{"formula": "bilayer of α-In2Se3-type Ga2Te3 (fourfold side up) on α-In2Se3-type Ga2Te3 (fourfold side down) in AbBcA CaBbC stacking", "case": "site order: bottom to top, uppercase = anion", "xc": "HSE06-D3(BJ) on r²SCAN+rVV10 geometries", "remark": "not checked against measurements; a layer's own planes slip at some shifts, so it may keep its form only by symmetry; rough at this method's coarser settings; sensitive to the layer spacing, which this method didn't relax", "energy relative to AbBcA BcAaB stacking [meV per unit cell]": 39.34}